We ran r2SCANh on Ba4N2HI [R-3m] (+1.5% strain applied along the [0001] axis) and found that its theoretical smallest direct gap is 2.062 eV.
We ran r2SCAN50 on GaAlAsSb [Pmm2] (at a pressure of 4.5 GPa) and found that its theoretical smallest direct gap is 3.201 eV.
We ran HSE06+D3(BJ) on ZrSn2S3Se3 [P3m1] (+0.5% biaxial strain parallel to (0001)) and found that its theoretical smallest direct gap is 1.548 eV, its energy relative to the unstrained cell is 0.563 meV/atom and its mean in-plane stress, positive in tension is 0.777 GPa.
We ran HSE06 hybrid DFT on CsSiS3 [P-1] (under uniaxial strain of +1.5% in the [100] direction, other dimensions fixed) and found that its theoretical smallest direct gap is 3.556 eV.
When MgCdSSe [P3m1] is calculated with DFT-LDA, the theoretical smallest direct gap is 1.194 eV.
When Ba6ZrSe8 [Fm-3m] is calculated with DSH, the theoretical smallest direct gap is 3.554 eV.
When LuTaSe4 [P2/c] (-3% uniaxial strain along [010]) is calculated with HSE06 hybrid DFT, the theoretical smallest direct gap is 1.282 eV, the energy relative to the unstrained cell is 4.519 meV/atom and the uniaxial stress, positive in tension is -2.004 GPa.
When LiNbO3-type ZnSnO3 [R3c] (+1.5% uniaxial strain along [1-100]) is calculated with GLLB-SC, the theoretical smallest direct gap is 3.138 eV. In the lab, unstrained ZnSnO3 (R3c) shows a band gap of 3.4 eV.
When arsenopyrite-type RuSbS is calculated with HSE06 hybrid DFT, the theoretical smallest direct gap is 1.726 eV.
When Be3MgS2Se2 [R3m] is calculated with LAK, the theoretical smallest direct gap is 3.743 eV.
When InGaBAlP4 [Pm] (-2.4% uniaxial strain along [001]) is calculated with RS-DDH, the theoretical smallest direct gap is 1.166 eV.
When Pb3Nb2O8 [R-3m] is calculated with evGW0@r2SCAN, the theoretical smallest direct gap is 4.268 eV.